DFT results

baddeleyite-type hafnium(IV) oxide, niobium at the hafnium position paired with scandium at the hafnium position (NbHf–ScHf), charge -1, spin 1/2, about C1 symmetry, nucleus: Hf with 7 O at 2.05 to 2.25 Å, 3.4 Å from the atom with the most spin by r²SCAN on HSE06 geometries (remark: hardly checked against measurements for such a metal; the isotropic part lacks core polarization) -> Hf-177 isotropic HFCC 4.24 MHz, axial part (A∥ − A_iso)/2 of the ¹⁷⁷Hf hyperfine tensor 0.51 MHz
Al₂O₃(0001) (α phase, bare surface), etch step SF6(g) → 3 F (each on 1 Al) + SF3 (near the surface, with no covalent bond to it), where the SF3 is held as a cation (SF6 breaking its S-F bond), 1.37 nm^2 surface supercell by r²SCAN+rVV10 -> zero-point energy contribution to the adsorption energy prior to reaction 0.02 eV, ΔE_ZPE for the reaction, from isolated reactants to product -0.15 eV
w-aluminium nitride, calcium at the aluminum position paired with a hydrogen interstitial (Ca_Al–Hᵢ), Cs geometry, charge q = 0 by HSE06 at r²SCAN's lattice -> H–N bond length at the defect 1.021 Å, H...N separation between the hydrogen of the defect and the closest acceptor it points towards 2.111 Å
InAl7N8 (Cm), Li on Al's site, an ordered alloy, on the 2a site with 4 N neighbours at a mean 1.91 Å by DD-RSH-CAM -> nearest-neighbour Li–N distance, charge state +4 1.94 Å, Li dopant offset from the lattice site at q = +4 0.98 Å, nearest-neighbour Li–N distance, charge state +3 1.85 Å, Li dopant offset from the lattice site at q = +3 0.88 Å, nearest-neighbour Li–N distance, charge state +1 1.86 Å, Li dopant offset from the lattice site at q = +1 0.10 Å